{"compound": "NaNSe3", "space_group": "R-3c, no. 167", "method": "GGA-PBEsol", "density [g/cm³]": 3.529, "average nearest-neighbor distance ⟨d_NN⟩ [angstrom]": 2.072, "lattice parameter a [angstrom]": 5.724, "length of lattice vector c [angstrom]": 27.26, "d_avg (Se site to first-shell neighbours) [angstrom]": 1.843}
{"compound": "GaBrI2", "space_group": "P-1, no. 2", "method": "rVV10", "calculated minimum direct band gap [eV]": 1.677}
{"compound": "CdVPd2", "space_group": "P4/mmm, no. 123", "method": "GGA-PBEsol", "bulk resistivity × MFP, directional mean [10⁻¹⁶ Ω m²]": 9.706, "in-plane ρλ product [10⁻¹⁶ Ω m²]": 9.424, "out-of-plane (c-axis) ρλ product [10⁻¹⁶ Ω m²]": 10.32, "VRH Poisson's ratio": 0.318, "longitudinal acoustic velocity (polycrystalline average) [km/s]": 5.035, "isotropic aggregate V_S [km/s]": 2.602}
{"compound": "CaCo2O6", "space_group": "P-31m, no. 162", "system": "+2.25% uniaxial strain along [11-20]", "method": "HSE12s", "largest on-site spin moment [μ_B]": 1.063, "axial stress under uniaxial loading (tensile positive) [GPa]": 3.941}
{"compound": "Ti4WCu3", "space_group": "P4/mmm", "method": "TPSS", "electronic DOS in a window of about ±0.2 eV centered on the Fermi energy [states/eV per atom]": 0.901, "spin polarization ratio near the Fermi energy [%]": -3.08, "largest on-site spin moment [μ_B]": 0.678}
{"compound": "Cu2ZnBr4", "space_group": "P-42m, no. 111", "system": "at 3 GPa", "method": "r²SCAN", "remark": "without LO-TO splitting", "highest optical phonon frequency at Γ [cm-1]": 224}
{"compound": "TiSi2O6", "space_group": "C2", "method": "GGA-PBEsol", "shear modulus (VRH average) [GPa]": 23.84, "polycrystalline Young's modulus (Hill) [GPa]": 50.70, "highest Gamma-point phonon wavenumber of the calculated cell [cm-1]": 1093, "mixing enthalpy with respect to P3221 SiO2 and P3221 TiO2 [meV per atom]": 5.729, "longitudinal acoustic velocity (polycrystalline average) [km/s]": 4.521, "isotropic aggregate V_S [km/s]": 3.086}
{"compound": "MgLa2TiO6", "space_group": "C2/m, no. 12", "method": "r²SCAN", "lattice parameter a [angstrom]": 9.626, "b lattice parameter [angstrom]": 5.537, "length of lattice vector c [angstrom]": 5.593, "density [g/cm³]": 6.093, "average nearest-neighbor distance ⟨d_NN⟩ [angstrom]": 2.049, "conventional unit-cell parameter β [deg]": 125.4}
{"compound": "Zn4SnSb", "space_group": "P4/mmm, no. 123", "method": "HISS+SOC", "remark": "doubtful", "electronic DOS in a window of about ±0.2 eV centered on the Fermi energy [states/eV per atom]": 0.234}
{"compound": "BaZn2Al2", "space_group": "P4/mmm, no. 123", "method": "r²SCAN", "out-of-plane (c-axis) ρλ product [10⁻¹⁶ Ω m²]": 20.66}
{"compound": "V3Se2", "space_group": "I4/mmm, no. 139", "method": "r2SCAN+rVV10", "formation enthalpy [eV atom⁻¹]": -0.62}
{"compound": "LiSrCuCl6", "space_group": "P312, no. 149", "method": "HISS", "net magnetization [μB per atom]": 0.22}
{"compound": "Ti3TaNb2W3Al3", "space_group": "Imm2", "system": "-1% biaxial strain in the (001) plane", "method": "GGA-PBEsol", "remark": "without LO-TO splitting", "highest optical phonon frequency at Γ [cm-1]": 343}
{"compound": "CuSiP2", "space_group": "I-42d, no. 122", "method": "HSE", "remark": "without LO-TO splitting", "highest optical phonon frequency at Γ [cm-1]": 477}
{"compound": "VMnIn", "space_group": "I4mm", "method": "MACE-MPA-0 (machine-learned potential)", "min. optical phonon freq. at Γ (imag. as negative) [cm-1]": 105.6}
{"compound": "K3CuAg2C6", "space_group": "C2/m, no. 12", "method": "r²SCAN", "CBM effective mass [mₑ]": 0.54}
{"compound": "TaIr2Cu", "space_group": "I4/mmm, no. 139", "system": "+1.6% biaxial strain in the (001) plane", "method": "r²SCAN", "min. optical phonon freq. at Γ (imag. as negative) [cm-1]": 138.3}
{"compound": "Cs2SeI4", "space_group": "I4/mmm, no. 139", "system": "+1.5% biaxial strain in the (001) plane", "method": "GGA-PBEsol", "cell volume per atom [Å³ per atom]": 50.3}
{"compound": "TlNaCdSnS4", "space_group": "I-4, no. 82", "method": "GGA-PBEsol", "hole effective mass m_h* harmonically averaged over directions [mₑ]": 1.406, "shear modulus (VRH average) [GPa]": 8.34, "polycrystalline Young's modulus (Hill) [GPa]": 22.81, "C11 [GPa]": 68.04, "C12 [GPa]": 32.66}
{"compound": "tantalum hemicarbide (Ta2C)", "space_group": "P-31m, no. 162", "method": "r2SCAN+SOC", "electronic DOS in a window of about ±0.2 eV centered on the Fermi energy [states/eV per atom]": 0.291}
{"compound": "Lu2BiPO6", "space_group": "R3m, no. 160", "method": "r²SCAN", "remark": "doubtful", "hole effective mass m_h* harmonically averaged over directions [mₑ]": 5.917}
{"compound": "Y3Al", "space_group": "Pm-3m, no. 221", "method": "HSE", "remark": "doubtful: it includes the strain energy of another functional's geometry", "formation enthalpy [eV atom⁻¹]": -0.19}
{"compound": "HfReB2", "space_group": "Amm2, no. 38", "method": "PET-OMAD-S (machine-learned potential)", "min. optical phonon freq. at Γ (imag. as negative) [cm-1]": 138.7}
{"compound": "Mg2Cd3Te5", "space_group": "I-4m2", "method": "GGA-PBEsol", "cell volume per atom [Å³ per atom]": 33.8}